First-principles data

At the PBEsol level, AgAlTe2 (I-42d) shows a wavenumber of the lowest-lying optical phonon at the Brillouin zone centre (negative if imaginary) of 31.77 1/cm, a directionally averaged lattice thermal conductivity κ_L at 300 K of 2.401 W m⁻¹ K⁻¹, a lattice thermal conductivity perpendicular to the c axis at 300 K of 2.461 W m⁻¹ K⁻¹, a lattice thermal conductivity κ_L along c at 300 K of 2.280 W m⁻¹ K⁻¹ and a κ_l,avg (300 K, no isotope scattering) of 2.414 W m⁻¹ K⁻¹.
According to PBEsol, ZrCo3Al2 (P4/mmm) has a wavenumber of the lowest-lying optical phonon at the Brillouin zone centre (negative if imaginary) of 116.6 1/cm.
At the r2SCAN+D3(BJ)-ATM level, Ba2LaTaSe6 (#148) shows a wavenumber of the lowest-lying optical phonon at the Brillouin zone centre (negative if imaginary) of 32.33 1/cm.
According to r²SCAN, MnRh2Al (#225) has a wavenumber of the lowest-lying optical phonon at the Brillouin zone centre (negative if imaginary) of 198.2 1/cm.
At the PBEsol level, V4NbGe4 (#87) shows a wavenumber of the lowest-lying optical phonon at the Brillouin zone centre (negative if imaginary) of -96.56 1/cm.
At the r2SCAN+D3(BJ) level, NaLi2BrI2 (#139) (pressurized to 2 GPa) shows a wavenumber of the lowest-lying optical phonon at the Brillouin zone centre (negative if imaginary) of 50.85 1/cm, an orientationally averaged electronic relative permittivity ε_r,∞ of 3.626, a n_∞ (orientational average) of 1.904 and a birefringence n_∥ − n_⊥ relative to the optic axis of -0.022.
At the PET-MAD-S 1.6 (machine-learned potential) level, Rh2Sn3Pb (#42) shows a wavenumber of the lowest-lying optical phonon at the Brillouin zone centre (negative if imaginary) of 74.07 1/cm.
At the PET-MAD-S 1.6 (machine-learned potential) level, LaScRu (P4/nmm) (remark: doubtful: it relaxed to a cell whose proportions differ from the given one's by over 8%) shows a wavenumber of the lowest-lying optical phonon at the Brillouin zone centre (negative if imaginary) of 24.16 1/cm.
At the PET-OMat-S (machine-learned potential) level, NiPd (#166) (at the lattice parameters of NiCu) shows a wavenumber of the lowest-lying optical phonon at the Brillouin zone centre (negative if imaginary) of 91.13 1/cm.
At the PBEsol+D3 level, CNH6F (R3m) shows a wavenumber of the lowest-lying optical phonon at the Brillouin zone centre (negative if imaginary) of 135.4 1/cm.
At the PBEsol level, Au2In3 (P-3m1) shows a wavenumber of the lowest-lying optical phonon at the Brillouin zone centre (negative if imaginary) of 44.72 1/cm, a phonon-limited in-plane resistivity ρ_ab at 300 K of 15.16 μΩ·cm, a phonon-limited electrical resistivity ρ_c at 300 K of 18.63 μΩ·cm, an electron-phonon interaction constant lambda of 0.768 and an average distance an electron travels between collisions at 300 K of 7.198 nm.
At the HISS+SOC level, rhombohedral GeTe (+1.5% [0001]/[1-100] shear strain) shows a wavenumber of the lowest-lying optical phonon at the Brillouin zone centre (negative if imaginary) of 120.1 1/cm.
At the r²SCAN level, SrCaMg4Ga2Sn2 (#38) shows a wavenumber of the lowest-lying optical phonon at the Brillouin zone centre (negative if imaginary) of 75.07 1/cm.
According to rev-vdW-DF2, TeSe2 (#166) (+1% [1-100] uniaxial strain) has a wavenumber of the lowest-lying optical phonon at the Brillouin zone centre (negative if imaginary) of 87.73 1/cm.
At the PBEsol level, KZn2BO3Cl2 (#155) (biaxially strained by +0.75% in the (0001) plane) shows a wavenumber of the lowest-lying optical phonon at the Brillouin zone centre (negative if imaginary) of 45.28 1/cm.
According to PET-OMat-S (machine-learned potential), SrLaCo2N2 (#115) (at the lattice parameters of SrLaRh2N2) has a wavenumber of the lowest-lying optical phonon at the Brillouin zone centre (negative if imaginary) of 81.30 1/cm.
According to PBEsol, InTaO4 (#12) has a wavenumber of the lowest-lying optical phonon at the Brillouin zone centre (negative if imaginary) of 32.22 1/cm, an orientationally averaged electronic relative permittivity ε_r,∞ of 4.089 and a n_∞ (orientational average) of 2.022.
At the r²SCAN level, Hg3Zn3S4Se2 (#156) shows a wavenumber of the lowest-lying optical phonon at the Brillouin zone centre (negative if imaginary) of 18.61 1/cm, a directionally averaged lattice thermal conductivity κ_L at 300 K of 1.313 W m⁻¹ K⁻¹, a lattice thermal conductivity perpendicular to the c axis at 300 K of 1.672 W m⁻¹ K⁻¹ and a κ_l,avg (300 K, no isotope scattering) of 1.337 W m⁻¹ K⁻¹.
At the r²SCAN level, ScAgSe2 (R3m) shows a wavenumber of the lowest-lying optical phonon at the Brillouin zone centre (negative if imaginary) of 46.24 1/cm, an orientationally averaged electronic relative permittivity ε_r,∞ of 8.417 and a n_∞ (orientational average) of 2.901.
According to PET-OMat-S (machine-learned potential), Mo4AuC2As (P-6m2) has a wavenumber of the lowest-lying optical phonon at the Brillouin zone centre (negative if imaginary) of 63.85 1/cm.
According to r²SCAN, TaPt5 (C2/m) has a wavenumber of the lowest-lying optical phonon at the Brillouin zone centre (negative if imaginary) of 98.07 1/cm.
At the PET-OMat-S (machine-learned potential) level, BaCaSn (#129) shows a wavenumber of the lowest-lying optical phonon at the Brillouin zone centre (negative if imaginary) of 54.07 1/cm.
At the PBEsol level, MgPtCu2 (#123) shows a wavenumber of the lowest-lying optical phonon at the Brillouin zone centre (negative if imaginary) of 149.9 1/cm, a phonon-limited in-plane resistivity ρ_ab at 300 K of 3.419 μΩ·cm, a phonon-limited electrical resistivity ρ_c at 300 K of 6.269 μΩ·cm, an electron-phonon interaction constant lambda of 0.117 and an average distance an electron travels between collisions at 300 K of 35.21 nm.
According to r²SCAN, SnSTe (I212121) (-2% uniaxial strain along [100]) has a wavenumber of the lowest-lying optical phonon at the Brillouin zone centre (negative if imaginary) of 10.08 1/cm.